Formula & System & Theory & Remark & Domain-wall motion barrier without the defect, for the same wall area [eV] \\
\hline
W dopant on the Hf site at the 180° (100) domain wall in orthorhombic Pca2_1 HfO$_2$ & tetragonal pattern reversed, polar layers in register, charge +2, defect at (0, 0, 0) in the non-polar parent cell, one defect per 51 Å² of wall, wall moving with O crossing the cation plane & LDA on r²SCAN+rVV10 geometries & not checked against measurements & 0.124 \\
polar orthorhombic Pca2₁ HfO$_2$ with an O vacancy at the 180° domain wall on (010) & unflipped tetragonal distortion, zero polar-layer shift across the wall, q = +1, defect at x = 0.25, y = 0.25, z = 0.25 of the nonpolar parent cell, 4-fold O site, areal density 1/(53 Å²) on the wall, wall migration with oxygen remaining in the same tetrahedral hole & r²SCAN on r²SCAN+rVV10 geometries & not checked against measurements & 0.282 \\
Mn in place of Al at the 180° domain wall on (11-20) in wurtzite AlN & the armchair inversion boundary, charge -1, one defect per 107 Å² of wall, wall moving held flat & PBEsol on r²SCAN+rVV10 geometries & not checked against measurements & 1.873 \\
Sc dopant on the Zr site at the 180° (010) domain wall in orthorhombic Pca2_1 ZrO$_2$ & defect of charge -1 at (0, 0, 0) in paraelectric parent coordinates, one per 54 Å² of Pbca-like wall, tetragonal pattern inverted, polar layers unshifted, oxygen traversing the cation plane as the wall advances & r²SCAN on r²SCAN+rVV10 geometries & not checked against measurements & 0.688 \\
N in place of O at the 180° domain wall on (010) in polar orthorhombic (Pca21) HfO2 & with the tetragonal pattern kept and the polar layers in register, at -2% biaxial strain across the polar axis, charge -1, defect at (0.25, 0.75, 0.25) of the non-polar parent's cell, 3-fold O site, one defect per 52 Å² of wall, wall moving with oxygen staying in its cation tetrahedron & HSE06 on r²SCAN+rVV10 geometries & not checked against measurements & 0.136 \\